Computed values

[DFT-r2SCAN] Sr2RhPd4Sn3 in P-4m2: crystallographic density D_x = 8.01 g/cm³